orthorhombic SrNi5Sb3 (Cmcm, #63) / r²SCAN / energy of formation -0.4 eV per atom
triclinic (N2H4)(Se6Br4) (P-1, #2) / r²SCAN+D4 / volume 22 Å³ per atom
tetragonal BaSrMn4As4 (P4/mmm, #123) / r²SCAN / volume 23 Å³ per atom
YHSe (P-6m2) / diffusion Monte Carlo on cohesion (with LDA's fixed nodes, against r²SCAN+rVV10) / correction by diffusion Monte Carlo to the cohesive energy -0.03 eV per atom